| compound | symmetry | system | method | γ_surf [J/m2] |
|---|---|---|---|---|
| Ba5Ga4Se10 | Cmme | (001) surface | r2SCAN meta-GGA | 0.40 |
| InN | F-43m | (111) surface | r2SCAN meta-GGA | 2.17 |
| Cu₁₇Y₂ (011̄5) surface | R3̄m, #166 | - | r2SCAN meta-GGA | 1.63 |
| RhV (110) surface | Cmmm, #65 | - | r2SCAN meta-GGA | 2.43 |